compound & symmetry & case & theory & remark & result \\
\hline
ilmenite CdSnO3 & R-3 & H substituting for O, 1 in 24 & DFT (LDA) & doubtful: it includes the strain energy of another functional's geometry & energy of substitution 4.17 eV \\
ordered Ta$_{0.875}$Nb$_{0.125}$C & P2/m, monoclinic & neutral Va$_{C}$ (site 3 of 4), calculated in a cell of 32 atoms & DFT-r2SCAN & - & average outward displacement of the defect's nearest neighbors 0.042 Å; displacement d$_{max}$ of the most displaced host atom 0.045 Å \\